| Compound | Case | Theory | Remark | Result |
|---|---|---|---|---|
| amorphous In-Ga-Zn oxide (In:Ga:Zn = 1:3:2) | O atom (bonded to 1 Ga and 3 Zn at 1.87 to 2.15 Å), defect-free, quenched sample 6 | r²SCAN with semicore states | such values missed their lab check; a learned potential made the glass | ¹⁷O QCC (C_Q) 2.61 MHz |
| amorphous oxide with a metal composition of In:Ga:Zn = 1:1:2 | O atom (bonded to 2 In and 1 Ga at 1.81 to 2.12 Å), defect-free quenched configuration #8 | r²SCAN with semicore states | such values missed their lab check; a learned potential made the glass | ¹⁷O QCC (C_Q) 4.96 MHz |
| a-In-Zn-O (cation ratio In:Zn = 1:3) | O atom (bonded to 2 In and 2 Zn; to 2 In and 1 Zn without the defect; 3.36 Å from the defect) at interstitial H (charge +1; as a hydroxyl; nearest metals Zn at 2.4 Å, Zn at 2.4 Å, Zn at 2.5 Å, Zn at 2.5 Å and In at 3.0 Å) | HSE06 on r²SCAN geometries | such values missed their lab check; a learned potential made the glass; includes a lasting rearrangement of the glass | ¹⁷O QCC (C_Q) -3.59 MHz |
| amorphous oxide with a metal composition of In:Ga:Zn = 2:1:2 | O atom (bonded to 1 In, 1 Ga and 2 Zn; 3.31 Å from the defect) at an O vacancy with one H 3.5 Å away (charge -1; as H on metal; the missing O was bonded to 2 In and 1 Zn; the metals nearest to the vacant site are In at 1.6 Å, Zn at 1.7 Å, Zn at 1.8 Å, In at 3.6 Å and Zn at 4.0 Å) | HSE06 on r²SCAN geometries | such values missed their lab check; a learned potential made the glass; metals trap two of the electrons, and in HSE06 such forms are almost never as stable as charge +1 | ¹⁷O QCC (C_Q) 2.54 MHz |
| amorphous oxide with a metal composition of In:Ga:Zn = 2:3:1 | O atom (bonded to 2 In and 2 Zn at 1.90 to 2.23 Å), defect-free quenched configuration #6 | r²SCAN with semicore states | such values missed their lab check; a learned potential made the glass | ¹⁷O QCC (C_Q) -1.75 MHz |
| amorphous In-Zn oxide (In:Zn = 5:1) | O atom (bonded to 3 In and 1 Zn; 3.68 Å from the defect) at interstitial H (charge -1; as a hydroxyl; nearest metals Zn at 2.4 Å, Zn at 2.4 Å, Zn at 2.5 Å, In at 2.5 Å and In at 3.1 Å) | HSE06 on r²SCAN geometries | such values missed their lab check; a learned potential made the glass; metals trap two of the electrons, and in HSE06 such forms are almost never as stable as charge +1; includes a lasting rearrangement of the glass | ¹⁷O QCC (C_Q) -2.04 MHz |
| glassy Ga2O3 | O atom (bonded to 3 Ga; 2.73 Å from the defect) at interstitial H (charge +1; as a hydroxyl; nearest metals Ga at 2.4 Å, Ga at 2.4 Å, Ga at 2.5 Å, Ga at 2.5 Å and Ga at 2.6 Å) | DFT (r2SCAN) | such values missed their lab check; a learned potential made the glass | ¹⁷O QCC (C_Q) 5.34 MHz; electric-field-gradient (EFG) asymmetry η 0.64 |
| a-In-Ga-O (cation ratio In:Ga = 1:5) | O atom (bonded to 3 Ga at 1.93 to 1.99 Å), defect-free quenched configuration #8 | LAK on r²SCAN geometries | such values missed their lab check; a learned potential made the glass | ¹⁷O QCC (C_Q) 4.05 MHz |
| amorphous In-Ga-Zn oxide (In:Ga:Zn = 4:2:3) | O atom (neighbours Ga at 1.94 Å (which has 3 O), Zn at 2.03 Å (4 O), In at 2.19 Å (5 O), In at 2.25 Å (6 O); 3.37 Å from the defect) at an O vacancy holding one H (charge -1; as H on metal; the missing O was bonded to 1 In, 1 Ga and 2 Zn; nearest metals Zn at 1.6 Å, Ga at 1.7 Å, Zn at 2.0 Å, In at 2.6 Å and Zn at 3.2 Å) | HSE06 on r²SCAN geometries | such values missed their lab check; a learned potential made the glass; it may ionize in a larger cell; metals trap two of the electrons, and in HSE06 such forms are almost never as stable as charge +1; the sign means little, as η is near 1 | ¹⁷O QCC (C_Q) 2.01 MHz; electric-field-gradient (EFG) asymmetry η 0.87 |
| amorphous In-Ga-Zn oxide (In:Ga:Zn = 5:1:6) | O atom (bonded to 3 In and 1 Zn; 2.71 Å from the defect) at an O vacancy (charge +2; the missing O was bonded to 2 In and 2 Zn; nearest metals In at 2.2 Å, Zn at 2.5 Å, Zn at 2.5 Å, Zn at 2.9 Å and Zn at 3.2 Å) | DFT (r2SCAN) | such values missed their lab check; a learned potential made the glass; includes a lasting rearrangement of the glass | ¹⁷O QCC (C_Q) 2.38 MHz; electric-field-gradient (EFG) asymmetry η 0.76 |
| amorphous oxide with a metal composition of In:Ga:Zn = 5:1:3 | O atom (bonded to 1 In, 1 Ga and 1 Zn at 1.84 to 2.11 Å), defect-free quenched configuration #5 | r²SCAN with semicore states | such values missed their lab check; a learned potential made the glass | ¹⁷O QCC (C_Q) 5.45 MHz |
| a-In-Ga-O (cation ratio In:Ga = 2:1) | O atom (bonded to 3 In and 1 Ga at 1.93 to 2.34 Å), defect-free quenched configuration #4 | r²SCAN with semicore states | such values missed their lab check; a learned potential made the glass | ¹⁷O QCC (C_Q) -1.03 MHz |
| amorphous oxide with a metal composition of In:Ga:Zn = 1:4:1 | O atom (bonded to 3 Ga at 1.80 to 2.08 Å), defect-free quenched configuration #7 | r²SCAN with semicore states | such values missed their lab check; a learned potential made the glass | ¹⁷O QCC (C_Q) 4.50 MHz |
| a-In-Ga-O (cation ratio In:Ga = 3:1) | O atom (bonded to 3 In; 3.23 Å from the defect) at interstitial H (charge -1; as H on metal; nearest metals In at 1.8 Å, In at 1.9 Å, In at 3.0 Å, In at 3.1 Å and In at 3.1 Å) | DFT (r2SCAN) | such values missed their lab check; a learned potential made the glass; usually not the lowest form at this charge | ¹⁷O QCC (C_Q) 5.18 MHz; electric-field-gradient (EFG) asymmetry η 0.01 |
| a-Ga-Zn-O (cation ratio Ga:Zn = 5:1) | O atom (bonded to 3 Ga; 2.24 Å from the defect) at interstitial H (charge -1; as H on metal; nearest metals Ga at 1.7 Å, Ga at 1.9 Å, Ga at 2.7 Å, Ga at 3.3 Å and Ga at 3.4 Å) | LAK on r²SCAN geometries | such values missed their lab check; a learned potential made the glass; usually not the lowest form at this charge | ¹⁷O QCC (C_Q) 5.21 MHz |
| amorphous oxide with a metal composition of In:Ga:Zn = 1:3:6 | O atom (bonded to 4 Zn; 3.48 Å from the defect) at interstitial H (charge -1; as H on metal; nearest metals Zn at 1.6 Å, Zn at 1.8 Å, Ga at 2.5 Å, Zn at 3.1 Å and Zn at 3.3 Å) | LAK on r²SCAN geometries | such values missed their lab check; a learned potential made the glass; usually not the lowest form at this charge | ¹⁷O QCC (C_Q) 0.97 MHz |
| amorphous oxide with a metal composition of In:Ga:Zn = 3:2:1 | O atom (bonded to 2 In and 1 Zn; 2.38 Å from the defect) at an O vacancy (charge +2; the missing O was bonded to 1 Ga and 3 Zn; nearest metals Zn at 2.4 Å, Zn at 2.5 Å, Zn at 2.6 Å, Ga at 2.7 Å and In at 3.1 Å) | LAK on r²SCAN geometries | such values missed their lab check; a learned potential made the glass | ¹⁷O QCC (C_Q) 4.87 MHz |
| glassy In2O3 | O atom (bonded to 4 In; 3.19 Å from the defect) at interstitial H (charge -1; as a hydroxyl; nearest metals In at 2.5 Å, In at 2.6 Å, In at 2.7 Å, In at 2.8 Å and In at 2.9 Å) | DFT (r2SCAN) | such values missed their lab check; a learned potential made the glass; it may ionize in a larger cell; metals trap two of the electrons, and in HSE06 such forms are almost never as stable as charge +1; includes a lasting rearrangement of the glass | ¹⁷O QCC (C_Q) 1.23 MHz; electric-field-gradient (EFG) asymmetry η 0.70 |
| a-In-Zn-O (cation ratio In:Zn = 1:2) | O atom (bonded to 3 In and 1 Zn; 2.86 Å from the defect) at interstitial H (charge +1; as a hydroxyl; nearest metals Zn at 2.3 Å, Zn at 2.4 Å, Zn at 2.5 Å, In at 2.6 Å and Zn at 2.7 Å) | DFT (r2SCAN) | such values missed their lab check; a learned potential made the glass; includes a lasting rearrangement of the glass | ¹⁷O QCC (C_Q) -2.59 MHz; electric-field-gradient (EFG) asymmetry η 0.46 |
| amorphous In-Ga-Zn oxide (In:Ga:Zn = 2:1:3) | O atom (bonded to 2 In and 2 Zn; 3.20 Å from the defect) at an O vacancy (charge 0; the missing O was bonded to 1 In and 3 Zn; nearest metals In at 1.4 Å, Zn at 1.9 Å, Zn at 2.0 Å, Zn at 2.2 Å and Zn at 3.2 Å) | DFT (r2SCAN) | such values missed their lab check; a learned potential made the glass | ¹⁷O QCC (C_Q) 2.27 MHz; electric-field-gradient (EFG) asymmetry η 0.68 |
| amorphous oxide with a metal composition of In:Ga:Zn = 2:1:1 | O atom (bonded to 1 In, 1 Ga and 1 Zn; 3.88 Å from the defect) at an O vacancy (charge +2; the missing O was bonded to 1 In, 2 Ga and 1 Zn; nearest metals In at 1.9 Å, Ga at 2.2 Å, Zn at 2.2 Å, Ga at 2.3 Å and Zn at 2.9 Å) | HSE06 on r²SCAN geometries | such values missed their lab check; a learned potential made the glass | ¹⁷O QCC (C_Q) 4.66 MHz |
| amorphous In-Ga oxide (In:Ga = 1:2) | O atom (bonded to 1 In and 2 Ga at 1.81 to 2.06 Å), defect-free, quenched sample 7 | LAK on r²SCAN geometries | such values missed their lab check; a learned potential made the glass | ¹⁷O QCC (C_Q) 5.01 MHz |
| a-Ga-Zn-O (cation ratio Ga:Zn = 2:1) | O atom (bonded to 1 Ga and 2 Zn; 2.75 Å from the defect) at interstitial H (charge -1; as H on metal; nearest metals Ga at 1.6 Å, Ga at 2.7 Å, Zn at 3.0 Å, Zn at 3.0 Å and Ga at 3.1 Å) | HSE06 on r²SCAN geometries | such values missed their lab check; a learned potential made the glass; usually not the lowest form at this charge | ¹⁷O QCC (C_Q) 5.41 MHz |
| amorphous oxide with a metal composition of In:Ga:Zn = 4:1:1 | O atom (bonded to 2 In and 1 Ga; 1.74 Å from the defect) at interstitial H (charge +1; as a hydroxyl; nearest metals Ga at 2.7 Å, Ga at 2.7 Å, In at 2.8 Å, In at 2.8 Å and In at 3.0 Å) | DFT (r2SCAN) | such values missed their lab check; a learned potential made the glass | ¹⁷O QCC (C_Q) 3.81 MHz; electric-field-gradient (EFG) asymmetry η 0.56 |
| a-In-Zn-O (cation ratio In:Zn = 2:1) | O atom (bonded to 2 In and 2 Zn at 1.96 to 2.20 Å), defect-free quenched configuration #5 | LAK on r²SCAN geometries | such values missed their lab check; a learned potential made the glass; the sign means little, as η is near 1 | ¹⁷O QCC (C_Q) 1.85 MHz |
| amorphous In-Zn oxide (In:Zn = 1:5) | O atom (bonded to 2 In and 2 Zn; 3.43 Å from the defect) at an O vacancy holding one H (charge +1; as H on metal; the missing O was bonded to 4 Zn; nearest metals Zn at 1.9 Å, Zn at 2.0 Å, Zn at 2.1 Å, Zn at 2.1 Å and Zn at 3.5 Å) | HSE06 on r²SCAN geometries | such values missed their lab check; a learned potential made the glass | ¹⁷O QCC (C_Q) 1.55 MHz |
| amorphous Ga-Zn oxide (Ga:Zn = 1:2) | O atom (bonded to 1 Ga and 3 Zn; 3.93 Å from the defect) at an O vacancy holding two H (charge +2; as one H on metal and a hydroxyl; the missing O was bonded to 1 Ga and 3 Zn; nearest metals Zn at 1.7 Å, Zn at 2.0 Å, Zn at 2.9 Å, Ga at 3.0 Å and Zn at 3.1 Å) | DFT (r2SCAN) | such values missed their lab check; a learned potential made the glass; includes a lasting rearrangement of the glass | ¹⁷O QCC (C_Q) -2.89 MHz; electric-field-gradient (EFG) asymmetry η 0.59 |
| amorphous oxide with a metal composition of In:Ga:Zn = 3:1:1 | O atom (bonded to 3 In; 3.34 Å from the defect) at an O vacancy holding one H (charge +1; as H on metal; the missing O was bonded to 2 In and 2 Zn; nearest metals Zn at 1.7 Å, Zn at 1.8 Å, In at 2.5 Å, In at 2.7 Å and Zn at 3.6 Å) | LAK on r²SCAN geometries | such values missed their lab check; a learned potential made the glass | ¹⁷O QCC (C_Q) 5.71 MHz |
| a-In-Ga-O (cation ratio In:Ga = 1:1) | O atom (bonded to 4 In; 3.12 Å from the defect) at an O vacancy holding one H (charge +1; as H on metal; the missing O was bonded to 2 In and 1 Ga; nearest metals Ga at 1.7 Å, In at 2.2 Å, In at 2.3 Å, In at 3.6 Å and In at 3.7 Å) | DFT (r2SCAN) | such values missed their lab check; a learned potential made the glass | ¹⁷O QCC (C_Q) -1.82 MHz; electric-field-gradient (EFG) asymmetry η 0.26 |
| amorphous oxide with a metal composition of In:Ga:Zn = 1:1:4 | O atom (bonded to 1 Ga and 3 Zn; 3.43 Å from the defect) at an O vacancy with one H 4.2 Å away (charge -1; as H on metal; the missing O was bonded to 4 Zn; the metals nearest to the vacant site are Zn at 1.5 Å, Zn at 1.7 Å, In at 2.1 Å, Zn at 2.7 Å and Zn at 3.3 Å) | DFT (r2SCAN) | such values missed their lab check; a learned potential made the glass; it may ionize in a larger cell; metals trap two of the electrons, and in HSE06 such forms are almost never as stable as charge +1 | ¹⁷O QCC (C_Q) -2.21 MHz; electric-field-gradient (EFG) asymmetry η 0.56 |
| a-Ga-Zn-O (cation ratio Ga:Zn = 1:1) | O atom (bonded to 3 Zn; 3.25 Å from the defect) at an O vacancy holding one H (charge -1; as H on metal; the missing O was bonded to 1 Ga and 2 Zn; nearest metals Ga at 1.7 Å, Zn at 2.0 Å, Zn at 2.3 Å, Zn at 2.8 Å and Ga at 3.6 Å) | DFT (r2SCAN) | such values missed their lab check; a learned potential made the glass; it may ionize in a larger cell; metals trap two of the electrons | ¹⁷O QCC (C_Q) 5.16 MHz; electric-field-gradient (EFG) asymmetry η 0.50 |